DFT results

Q: What does RPBE//rev-vdW-DF2 give for the reaction Zr(MeCp)* → Zr(cyclo[C(CH3)CHCCHCH])* + H* on Al-terminated D023-ZrAl3(110)?
A: The ETS − EIS, with the adsorbed reactant as initial state is 1.92 eV.

Q: What does RPBE-D3//r2SCAN+rVV10 give for InMe3 adsorbed on fluorinated bixbyite Y2O3(111), with 9.3 F per nm² (0.52 intact molecules per nm²) (remark: not checked against measurements; one of several forms of this termination)?
A: The Ead (negative values indicate attraction to the surface) is -0.94 eV.

Q: What does ωB97M-V/SMD//B3LYP-D4 give for the F⁻-mediated oxidation of the Si-H linkage of cluster Si(GeH3)3-H (SiGe model) by H2O2 in H2O (extra explicit H2O: 3, etchant: 1 M and preassociated, oxidation: multistep) (remark: this method missed its lab check)?
A: The reactant-complex free energy at 25 °C, referenced to the free reactants is 23.2 kJ mol⁻¹, the activation free energy from the separated reactants to the first transition state (Si–F bond formation) at 25 °C is 56.8 kJ mol⁻¹, the Gibbs energy of the addition intermediate at 25 °C measured from the isolated reactants is 45.7 kJ mol⁻¹, the Gibbs free energy change from the separate reactants to transition state 2 (O–H bond formation, Si–H and O–O bond rupture, H transfer) at 25 °C is 132.7 kJ mol⁻¹ and the relative free energy of the product complex (PC) at 25 °C, with the sum of the isolated reactants set to zero is -384.6 kJ mol⁻¹.

Q: What does r2SCAN+rVV10 give for the reaction GaI* + Cl* + HI(g) → GaI2* + HCl(g) at a top Ga atom (originally bonded to 3 N and 2 Cl) on GaN(0001), with three Cl for every four top Ga atoms (1.05 nm² cell) (remark: not checked against measurements; a state may be metastable; the polar slab has an unscreened field)?
A: The reaction energy ΔE for taking up the ligand is 3.17 eV.